Computed values

GeSi7C7Sn (space group Cm) by r2SCAN -> a-axis length 10.78 angstrom, unit cell dimension b 3.192 angstrom, c-axis lattice parameter 11.33 angstrom
Pb2SnSTe2 (space group P3m1), Cu on the Pb site (next to 6 Te), substituted fraction x = 1/8 by r2SCAN -> a-axis length 4.446 angstrom, c-axis lattice parameter 10.89 angstrom, avg. dopant–NN distance (6 neighbors) 2.932 angstrom, ΔV_atom/V_atom -0.201 %
hcp Ti by r2SCAN -> a-axis length 2.933 angstrom, c-axis lattice parameter 4.649 angstrom; vs observed: a = 2.95, c = 4.683 Å (293 K)
Ga2SSe2 (space group I41md), Ge substituting for Ga, 1 in 12 by r2SCAN -> a-axis length 7.042 angstrom, c-axis lattice parameter 11.23 angstrom, avg. dopant–NN distance (4 neighbors) 2.500 angstrom, ΔV_atom/V_atom 0.594 %
Nb3W4 (space group R-3m) by r2SCAN -> a-axis length 4.546 angstrom, c-axis lattice parameter 19.53 angstrom, crystallographic density D_x 14.45 g/cc, average distance from each atom to its closest neighbor 2.766 angstrom, smallest interatomic separation 2.757 angstrom
CaLa2Se4 (space group P2/m), Bi on the Ca site, substituted fraction x = 1/4 by r2SCAN -> a-axis length 7.179 angstrom, unit cell dimension b 4.385 angstrom, c-axis lattice parameter 7.477 angstrom, avg. dopant–NN distance (6 neighbors) 3.034 angstrom, ΔV_atom/V_atom -0.488 %
RhPdNiAl (space group F-43m) by r2SCAN -> a-axis length 5.942 angstrom
Sr3Zn8Ga3 (space group P-1) by r2SCAN -> a-axis length 4.467 angstrom, unit cell dimension b 8.389 angstrom, c-axis lattice parameter 8.493 angstrom
Zr2TiCN2 (space group P3m1) by r2SCAN -> a-axis length 3.207 angstrom, c-axis lattice parameter 7.783 angstrom
TaCoSi (space group F-43m), Zr on the Ta site, substituted fraction x = 1/8 by r2SCAN -> a-axis length 5.614 angstrom, avg. dopant–NN distance (4 neighbors) 2.488 angstrom, ΔV_atom/V_atom 1.200 %
LaSc3Al8 (space group P3m1) by r2SCAN -> a-axis length 5.442 angstrom, c-axis lattice parameter 8.966 angstrom
Cu2CdO4 (space group I41/a), In substituting for Cd, 1 in 4 by r2SCAN -> a-axis length 5.601 angstrom, c-axis lattice parameter 9.405 angstrom, avg. dopant–NN distance (8 neighbors) 2.316 angstrom, ΔV_atom/V_atom -1.134 %
Co2AuS4 (space group I41/amd), Mn on the Au site, substituted fraction x = 1/4 by r2SCAN -> a-axis length 6.827 angstrom, c-axis lattice parameter 9.660 angstrom, avg. dopant–NN distance (4 neighbors) 2.328 angstrom, ΔV_atom/V_atom -0.233 %
AuCoS2 (space group R-3m) by PBEsol -> a-axis length 3.318 angstrom, c-axis lattice parameter 20.65 angstrom, crystallographic density D_x 8.100 g/cc, average distance from each atom to its closest neighbor 2.244 angstrom, smallest interatomic separation 2.217 angstrom
Ba2Se3 (space group Cmc21) by PBEsol -> a-axis length 8.487 angstrom, unit cell dimension b 8.807 angstrom, c-axis lattice parameter 8.412 angstrom, crystallographic density D_x 5.405 g/cc, average distance from each atom to its closest neighbor 2.888 angstrom, smallest interatomic separation 2.526 angstrom
Ga5PAs3Sb (space group Cm) by HSE06 -> a-axis length 13.42 angstrom, unit cell dimension b 4.052 angstrom, c-axis lattice parameter 9.926 angstrom, crystallographic density D_x 5.133 g/cc, average distance from each atom to its closest neighbor 2.443 angstrom, conventional-cell β 119.5 °